Simulation summary

crystal; system; functional; remark; reaction energy of the ligand's uptake [eV]
fluorinated monoclinic ZrO2(-111) surface at a F coverage of 18.0 nm⁻²; "reaction Zr(acnac)2* + F* + Hacnac(g) → Zr(acnac)3* + HF(g) (acnac = 4-iminopent-2-en-2-olate) at a top Zr atom (originally bonded to 6 F; already out on the surface, 6.4 Å from its lattice site), surface: rebuilt, cell area: 1.33 nm²"; HSE06-D3(BJ)//r2SCAN+rVV10; "not checked against measurements; crowded by its periodic images; includes a rearrangement of the surface; the last uptake includes an O atom's return to its site; the surface has many rebuilt forms, and lower ones may exist; the surface is metastable, as it has a lower form"; 0.46